Simulation summary

Calculations on La1 Nb1 O8 Si2 [I-4m2] with r2SCAN (remark: doubtful: two programs disagree under PBEsol) yield an electron band mass of 6.19 m0. With PBEsol, we obtain for the barium zirconium titanium nitride Ba2ZrTiN4 [P4mm] (+1.2% isotropic strain within the (001) plane) an E_strain of 3.081 meV atom⁻¹ and an avg. in-plane stress (+ = tension) of 2.553 GPa. Calculations on the calcium hafnium antimonide CaHfSb [P4/nmm] with rMS-RPBEl (remark: doubtful: it includes the strain energy of another functional's geometry) yield a ΔHf of -0.66 eV atom⁻¹. With MACE-MPA-0 (machine-learned potential), we obtain for BaSr2TiSn2O9 [P3m1] a cell volume per atom of 13.5 Å3/atom. With HSEsol, we obtain for the hafnium osmium phosphide HfOsP [P-62m] (at the lattice parameters of TiOsP) a theoretical electronic band gap of 0.00 eV. As measured, unstrained HfOsP (Fe2P type, P-62m) has a band gap of 0 eV (a metal, no gap). With r2SCAN, we obtain for the tungsten molybdenum nitride WMo3N4 [P3m1] a cell volume per atom of 11.7 Å3/atom. With PBEsol, we obtain for the Sr-Au-Al compound SrAu2Al [R-3m] an electrical resistivity at 300 K of 12.2 μΩ cm. With SOGGA, we obtain for the hafnium tantalum carbide Hf3TaC [Pm-3m] a ΔHf of -0.23 eV atom⁻¹. Calculations on K2VI3F [Immm] with HSE06 yield a largest on-site spin moment of 2.434 μ_B. Calculations on the Sc-Pt-Al compound Sc3Pt2Al [Immm] with r2SCAN yield a unit-cell parameter a of 3.601 Å, a length of lattice vector b of 4.355 Å, a lattice parameter c of 14.48 Å, a volumetric mass density of 8.075 g cm⁻³, an average nearest-neighbor distance ⟨dNN⟩ of 2.709 Å and a shortest Al–neighbor distance in the first coordination shell of 2.825 Å. Calculations on BaSr [P-6m2] with r2SCAN (remark: doubtful) yield a phonon-limited basal-plane resistivity at 300 K of 100.1 μΩ cm, a phonon resistivity ρph parallel to c at T = 300 K of 72.90 μΩ cm, an electron-phonon interaction constant lambda of 0.334 and an electron MFP at 300 K of 5.167 nm. With PBEsol, we obtain for the titanium molybdenum silicide Ti3MoSi2 [Fmm2] a density of states N(E) averaged over approximately EF ± 0.2 eV of 0.761 states/eV per atom, a polycrystalline shear modulus in the Voigt-Reuss-Hill approximation of 116.2 GPa, a VRH Young's modulus of 285.2 GPa, a directionally averaged bare plasma frequency of 3.426 eV, a mean ρ0 × λ over crystal directions of 13.13 10⁻¹⁶ Ω m² and a Hill-averaged Poisson ratio of 0.228. Calculations on Ge1 Si7 [P3m1] (-1.5% (10-10) biaxial strain, out-of-plane dimension fixed) with r2SCAN yield a theoretical smallest valence-to-conduction band gap at the same k-point of 1.108 eV. Calculations on the cesium thallium indium iodide CsTlIn2I4 [P2/m] with SCAN0 yield a theoretical electronic band gap of 3.48 eV. With PBEsol+D3(BJ), we obtain for SrCa3O4 [Pm-3m] (+1% biaxial strain in the (001) plane) (remark: without LO-TO splitting) a highest phonon wavenumber at q = 0 (without LO–TO splitting) of 417 cm⁻¹. Calculations on the strontium magnesium titanium oxide SrMg2Ti2O7 [Imm2] with AK13 yield a mean electronic dielectric constant ε∞ of 4.485 and a direction-averaged n(0) of 2.118.